DFT results

| Formula | System | Theory | Remark | Lowest single-hop barrier (charge 0, H moves among the metals) [eV] | Lowest single-hop barrier (charge 0, from two H on metals to one H on metal and a hydroxyl) [eV] | Lowest single-hop barrier (charge 0, from two H on metals to H2) [eV] |
|---|---|---|---|---|---|---|
| O vacancy holding two H in amorphous InGaZnO4 (cooled at 3 K/ps) | per-site values, averaged | HSE06 hybrid DFT | a learned potential made the glass; not checked against measurements; in r2SCAN it would probably ionise first at some sites | 0.76 | 1.34 | 1.25 |